Crystal, Method, Remark, Result
amorphous Zn75Si25 oxide, r2SCAN+rVV10, a learned potential made the glass; this method failed its lab check; its conductivities tend to be low, Allen-Feldman thermal conductivity (600 K) 0.762 W/(m K)
amorphous Si94Sr6 oxynitride with 67% N, r2SCAN+rVV10, a learned potential made the glass; this method failed its lab check; its conductivities tend to be low, Allen-Feldman thermal conductivity (100 K) 0.421 W/(m K); Allen-Feldman thermal conductivity (150 K) 0.667 W/(m K); Allen-Feldman thermal conductivity (200 K) 0.854 W/(m K); Allen-Feldman thermal conductivity (250 K) 0.994 W/(m K); Allen-Feldman thermal conductivity (400 K) 1.25 W/(m K); Allen-Feldman thermal conductivity (500 K) 1.34 W/(m K)
amorphous In55Sn45 oxide, r2SCAN+rVV10, a learned potential made the glass; this method failed its lab check; its conductivities tend to be low, Allen-Feldman thermal conductivity (600 K) 0.899 W/(m K)
amorphous 72SiO2·28ZnO, r2SCAN+rVV10, a learned potential made the glass; this method failed its lab check; its conductivities tend to be low, Allen-Feldman thermal conductivity (600 K) 0.902 W/(m K)
a-Si0.65Y0.27Al0.08O1.327N0.332, r2SCAN+rVV10, a learned potential made the glass; this method failed its lab check; its conductivities tend to be low, Allen-Feldman thermal conductivity (600 K) 1.03 W/(m K)
amorphous C65B26N9 at 2.812 g/cm³, r2SCAN+rVV10, a learned potential made the glass; this method failed its lab check; its conductivities tend to be low, Allen-Feldman thermal conductivity (100 K) 0.459 W/(m K); Allen-Feldman thermal conductivity (150 K) 0.884 W/(m K); Allen-Feldman thermal conductivity (200 K) 1.32 W/(m K); Allen-Feldman thermal conductivity (250 K) 1.72 W/(m K); Allen-Feldman thermal conductivity (400 K) 2.55 W/(m K); Allen-Feldman thermal conductivity (500 K) 2.87 W/(m K)
a-Ge50Si7Sb13S30, r2SCAN+rVV10, a learned potential made the glass; this method failed its lab check; its conductivities tend to be low, Allen-Feldman thermal conductivity (100 K) 0.197 W/(m K); Allen-Feldman thermal conductivity (150 K) 0.216 W/(m K); Allen-Feldman thermal conductivity (200 K) 0.224 W/(m K); Allen-Feldman thermal conductivity (250 K) 0.228 W/(m K); Allen-Feldman thermal conductivity (400 K) 0.233 W/(m K); Allen-Feldman thermal conductivity (500 K) 0.234 W/(m K)
a-As45Se21S34, r2SCAN+rVV10, a learned potential made the glass; this method failed its lab check; its conductivities tend to be low, Allen-Feldman thermal conductivity (100 K) 0.134 W/(m K); Allen-Feldman thermal conductivity (150 K) 0.144 W/(m K); Allen-Feldman thermal conductivity (200 K) 0.148 W/(m K); Allen-Feldman thermal conductivity (250 K) 0.151 W/(m K); Allen-Feldman thermal conductivity (400 K) 0.154 W/(m K); Allen-Feldman thermal conductivity (500 K) 0.155 W/(m K)